First-principles data

* unpassivated TiN(100) surface, reaction N2H4 → NHNH2* + H* (dissociative adsorption), surface cell area 1.16 nm²: r²SCAN+rVV10 (remark: its electronic state is in doubt) R(H-N) in the transition-state geometry, bond broken 1.41 Å, lower bound on the TS imaginary frequency 633 1/cm